First-principles data

| crystal | space group | system | theory | remark | result |
|---|---|---|---|---|---|
| tungsten carbide (WC) | P-6m2, No. 187 | structure type WC, shear plane (11-22), shear direction [-1-123], other σ_ij = 0 | r2SCAN | - | W-C bond length (most elongated bond of this type) under a shear strain of 0% 2.199 Å; W-C bond length (most elongated bond of this type) under a shear strain of 1.4% 2.198 Å; W-C bond length (most elongated bond of this type) under a shear strain of 3.5% 2.198 Å; W-C bond length (most elongated bond of this type) under a shear strain of 7% 2.201 Å; W-C bond length (most elongated bond of this type) under a shear strain of 10.5% 2.210 Å; W-C bond length (most elongated bond of this type) under a shear strain of 14% 2.223 Å |
| titanium monosilicide (TiSi) | Pnma, No. 62 | Mn dissolved, chemical potentials bounded by the elemental phases or spontaneous vacancy formation, competing compounds not considered | optB86b-vdW on r2SCAN geometries | not checked against measurements | equilibrium activation energy for diffusion by the interstitial mechanism, relative to its most stable site (Ti-rich limit) 3.53 eV; equilibrium activation energy for diffusion by the interstitial mechanism, relative to its most stable site (Si-rich limit) 3.64 eV |
| a-In–Ga–Zn–O with cation ratio In:Ga:Zn = 1:4:1 | - | O atom (bonded to 3 Ga; 1.97 Å from the defect) at interstitial H (charge +1; as a hydroxyl; nearest metals Ga at 2.5 Å, Ga at 2.6 Å, Ga at 2.6 Å, Ga at 3.1 Å and Ga at 3.2 Å) | HSE06 on r2SCAN geometries | such values missed their lab check; a learned potential made the glass | oxygen-17 quadrupolar coupling C_Q 4.95 MHz |
| amorphous indium-zinc oxide (5:1 In:Zn) | - | O atom (bonded to 3 In and 1 Zn; 3.29 Å from the defect) at an O vacancy holding one H (charge +1; as H on metal; the missing O was bonded to 2 In and 2 Zn; nearest metals Zn at 1.9 Å, In at 2.2 Å, In at 2.3 Å, Zn at 2.7 Å and In at 3.8 Å) | r2SCAN | not checked against measurements; a learned potential made the glass; without the cell's charged background, about 0.2 eV higher per unit of positive charge; with the core hole its sign may differ | initial-state contribution to the O 1s binding energy shift from the average over O atoms in the defect-free film 0.32 eV; initial-state chemical shift of the O 1s XPS binding energy from the same atom's defect-free value 0.00 eV |